Computed values

Task: estimate the TASK result for a near-interface interstitial H atom in the pseudomorphic In0.5Ga0.5P-on-GaAs(001) stack (5.3 Å into the In0.5Ga0.5P from interface 1, bonded to 1 P at charge +1, bonded to 1 Ga at charge -1) (remark: one site in one model; shallow levels aren't counted; its depth differs with its charge).
Answer: thermodynamically stable charge state for EF at the GaAs valence band maximum 1 e and stable charge q at the GaAs conduction-band edge Fermi level position -1 e

Task: estimate the TASK result for the oxygen vacancy (V_O) close to the interface of arsenic-terminated GaAs(001) with Al2O3 (1.8 Å into the amorphous Al2O3 from interface 1, the upper As-terminated (001) face of GaAs against Al2O3) (remark: one site in one model; shallow levels aren't counted).
Answer: thermodynamically stable charge state for EF at the GaAs valence band maximum 0.00 e and stable charge q at the GaAs conduction-band edge Fermi level position -2 e

Task: estimate the r2SCAN result for As vacancy close to the GaAs(110)/HfO2 interface (3.1 Å into the GaAs from interface 1, the upper (110) face of GaAs against HfO2, at a site bonded to 4 Ga) (remark: one site in one model; shallow levels aren't counted; the defect moves or rebonds away from this site).
Answer: thermodynamically stable charge state for EF at the GaAs valence band maximum 1 e and stable charge q at the GaAs conduction-band edge Fermi level position -3 e

Q: What does HSE06 give for an As vacancy in the interfacial region of pseudomorphic Al0.25Ga0.75As on GaAs(001) (7.8 Å into the Al0.25Ga0.75As from interface 2, at a site bonded to 1 Al + 3 Ga) (remark: one site in one model; shallow levels aren't counted)?
A: The thermodynamically stable charge state for EF at the GaAs valence band maximum is 1 e and the stable charge q at the GaAs conduction-band edge Fermi level position is -3 e.